Computed values

## the gas-phase dissociative electron attachment e⁻ + AsH(OMe) → AsH + OCH3⁻
B2GP-PLYP-D3(BJ)//ωB97X-D3(BJ) results
remark: not checked against measurements
0 K thermochemical limit for the reaction: 1.31 eV